* NbO8ScTaY (P2, No. 3), +2% [100] uniaxial strain: PBEsol energy relative to the unstrained cell 2.532 meV/atom, uniaxial stress, positive in tension 3.537 GPa
* 36H-SiC (P3m1), -0.75% biaxial strain in the (0001) plane: CHGNet 0.3.0 (machine-learned potential) energy relative to the unstrained cell 1.035 meV/atom, mean in-plane stress, positive in tension -2.178 GPa
* C4N5Se3 (P-1, No. 2), biaxial ε∥ = +2%, (001) plane: rVV10 energy relative to the unstrained cell 1.791 meV/atom, mean in-plane stress, positive in tension 0.868 GPa
* gurimite (Ba3O8V2), biaxial ε∥ = +1%, (0001) plane: PET-OMat-S (machine-learned potential) energy relative to the unstrained cell 1.101 meV/atom, mean in-plane stress, positive in tension 1.040 GPa
* Al3Ni4W (I4/mmm, No. 139), +2% strain along [001], no Poisson relaxation: EAM (force field) energy relative to the unstrained cell 1.823 meV/atom, uniaxial stress, positive in tension 2.047 GPa
* C3Nb2Ta2Ti2 (C2/m, No. 12), biaxial ε∥ = +0.75%, (001) plane: SevenNet-0 (machine-learned potential) energy relative to the unstrained cell 1.616 meV/atom, mean in-plane stress, positive in tension 2.451 GPa
* BaAg2As2 (I4/mmm), +1.6% uniaxial strain along [001], other dimensions held: PET-MAD-S 1.6 (machine-learned potential) energy relative to the unstrained cell 1.628 meV/atom, uniaxial stress, positive in tension 1.377 GPa
* AuRhTa (I4mm, No. 107), biaxial ε∥ = -3.6%, (001) plane: PET-OMat-S (machine-learned potential) energy relative to the unstrained cell 47.21 meV/atom, mean in-plane stress, positive in tension -12.29 GPa
* As2BaCo6 (P4/mmm, No. 123), +2.4% (001) biaxial strain, out-of-plane dimension fixed: PBEsol (remark: doubtful) energy relative to the unstrained cell 9.942 meV/atom
* α-As, +2% [1-100] uniaxial strain: r2SCAN+D3(BJ) energy relative to the unstrained cell 2.414 meV/atom, uniaxial stress, positive in tension 1.905 GPa
* ZrPtAl (P-62m), -3% uniaxial strain along [1-100]: r2SCAN energy relative to the unstrained cell 5.723 meV/atom, uniaxial stress, positive in tension -3.226 GPa
* Mn6STe5 (R3, No. 146), -0.8% [11-20] uniaxial strain: PET-OMat-S (machine-learned potential) energy relative to the unstrained cell 0.207 meV/atom, uniaxial stress, positive in tension -0.377 GPa